Simulation summary

formula & space group & case & theory & remark & result \\
\hline
the aqueous cleavage of the Si-Si bond of Si(SiH3)F2-SiH3 (a cluster model of silicon) by water (helped by ethylenediamine) & - & 3 further explicit waters, etchant at 1 mol/L, associative path & LC-ωPBE-D3(BJ)/SMD//B3LYP-D4 & this method missed its lab check; the change with temperature is unreliable & log10(k$_{Eyring}$/s⁻¹) per bond at 80 °C with 1 mol/L etchant 5.6 \\
single Ru adatom on Mo(110) covered by one pseudomorphic W layer & - & - & r2SCAN+rVV10 & the added element's arrangement is assumed & shortest adatom–W bond length at the saddle point of the hop with the lowest activation energy 2.34 angstrom; vertical distance above the clean surface's outermost atom at the saddle of the minimum-barrier hop 1.84 angstrom; net atomic charge from Bader analysis at the saddle of the easiest hop -0.54 e; adatom spin moment magnitude (Hirshfeld) at the lowest-barrier hopping saddle point 0.00 μ_B \\
substitutional Ru at the Al site 4.4 Å below the Al/Ir-terminated IrAl(110) surface & - & - & RPBE on rescaled rev-vdW-DF2 geometries & the same calculation in rev-vdW-DF2 missed its lab check on pure metals & Ru-for-Al substitution energy vs. solid ruthenium and aluminum 3.96 eV \\
SiC adsorbate on the silicon-terminated (111) face of TiSi$_{2}$ in the C54 structure & - & - & optB88-vdW//rev-vdW-DF2 & the same calculation in rev-vdW-DF2 missed its lab check & E$_{form}$ (ref. CH$_{4}$(g), SiH$_{4}$(g), H$_{2}$(g)) 1.12 eV \\
Si$_{2}$N$_{2}$O (amorphous) & - & one triplet O2 molecule & r2SCAN+rVV10 & not checked against measurements; a learned potential made the glass; the search can miss sites where the gas takes an electron or reacts; for the intact gas, which may also react with the glass; in some cells the gas is partly an ion, which semilocal DFT favours, or the gas reacts beyond the saddle, or another electronic state may be lower, or some of the gas's spin passes to the glass & 5-cell median of the bottleneck energy on the easiest permeation path through the glass, relative to the permeant in vacuum 3.38 eV; activation energy for permeation with ZPE correction (peak of the most favourable route through the glass, measured from the free gas, median across 5 cells) 3.45 eV; median diffusion barrier over 5 cells (highest point on the lowest-barrier path through the glass, relative to the lowest-energy site) 3.08 eV; activation energy for diffusion with ZPE correction (peak of the most favourable route through the glass, measured from the lowest-energy site, median across 5 cells) 3.09 eV \\
methylated amorphous SiO2 (a model of SiOCH), with 2.8 Si-CH3 and 1.4 OH per nm² & - & H2 adsorbed on a full inhibitor layer of butylphosphonic acid (bound by BuPO3H2 + OH* → PC4H10O3* + H2O; 0.7 per nm²), 1.45 nm² cell & HSE06-D3(BJ)//r2SCAN+rVV10 & r2SCAN+rVV10 missed its lab check on layers' densities and losses; one patch of a glass that a learned potential made; the slab may have a lower form & adsorption energy of the intact molecule, negative when bound -0.11 eV \\
β-Si3N4(0001) with 6.0 NH2 and 6.0 NH per nm² & - & reaction N-H* + N-SiH3* → (N)2SiH2* + H2 (later ligand exchange; following N-H* + SiH3(NiPr2) → N-SiH3* + HNiPr2; the grafted Si is bonded to one NH of the surface), 1.50 nm² cell & HSE06-D3(BJ)//r2SCAN+rVV10 & r2SCAN+rVV10 missed its lab check on barriers & activation energy barrier (E$_{a}$) 2.14 eV; backward barrier from the adsorbed products 2.14 eV \\
cobalt & P6$_{3}$/mmc, No. 194 & phosphorus atoms randomly occupying cobalt lattice sites, 12.0 for every 100 sites of the host lattice, starting from ferromagnetic order & LDA on PBEsol geometries & - & g(E$_{F}$), electronic density of states per atom at the Fermi level 1.0 states/(eV atom) \\
hydroxylated monoclinic HfO2(001), with 7.6 bridging OH per nm² & - & C atom (in C6H17HfN2O; bonded to 3 H and N; one of 2 alike) of the adsorbed product of the step O-Hf(NEtMe)3* + H2O → O-Hf(NEtMe)2(OH)* + HNEtMe (earlier: Hf(NEtMe)4 binds at O-H and loses NEtMe as HNEtMe), coverage 0.95 per nm² & HSE06 ΔSCF on r2SCAN+rVV10 geometries & not checked against measurements; the product may have lower forms & binding-energy offset of the C 1s photoemission line from that of C bonded to one N and 3 H in Hf(NMeEt)4 gas -0.46 eV \\
chlorine-covered silicon (001)-2×1 surface with its in-plane lattice parameter changed by −1.5% & - & reaction SiH4(g) + Cl* → H* + SiH3Cl(g) (exchange with a surface group; the two bonds swap partners) at a surface Si atom, lateral cell area of 2.29 nm² & ωB97M-V//r2SCAN+rVV10 & not checked against measurements & E$_{ads}$ of the unreacted molecule (negative = bound) -0.15 eV; ΔE$_{rxn}$ from the separated reactants to the separated products -0.03 eV; ΔE$_{rxn}$ from the separated reactants to the adsorbed products, prior to desorption 0.01 eV \\
H2O adsorbed on 4H-SiC(0001), with one H on each top Si atom & - & coverage 1.02 per nm², intact & RPA+rSE@PBEsol//r2SCAN+rVV10 & not checked against measurements & adsorption energy (negative if bound) -0.09 eV \\
tin–iridium neutral-atom pair in isolation & - & lowest-lying state found, classical elastic scattering, repulsive part of the interaction, vs. relative kinetic energy & scalar-relativistic LDA & not checked against measurements & σ$_{MT}$(E = 100 eV) 5.51 Å²; σ$_{MT}$(E = 300 eV) 3.67 Å²; σ$_{MT}$(E = 1000 eV) 2.13 Å²; σ$_{MT}$(E = 3000 eV) 1.20 Å² \\